Computed values

* orthorhombic CoNiB [Ima2, #46]: r²SCAN electronic DOS in a window of about ±0.4 eV centered on the Fermi energy 0.718 states/eV per atom, spin polarization P close to the Fermi level -53.11 %, highest spin moment of any atom 1.265 Bohr magnetons
* TaNbW2S2O6 [Cm]: PBE electronic DOS in a window of about ±0.4 eV centered on the Fermi energy 0.390 states/eV per atom
* monoclinic ZrGaH3 [C2/c, #15], F substitutional on H (FH) (next to 2 Ga, 2 H and 1 Zr), sublattice concentration 1/18: PBEsol electronic DOS in a window of about ±0.4 eV centered on the Fermi energy 0.201 states/eV per atom
* trigonal ZrTi2C3 [P-3m1, #164], P substitutional on C (PC) (next to 3 Ti and 3 Zr), sublattice concentration 1/12: LDA electronic DOS in a window of about ±0.4 eV centered on the Fermi energy 0.209 states/eV per atom